- 4H-ZnS, point defect Ge(Zn) (site 2 of 2), 1 in every 16 substituted: r²SCAN+rVV10 ΔE_sub 2.81 eV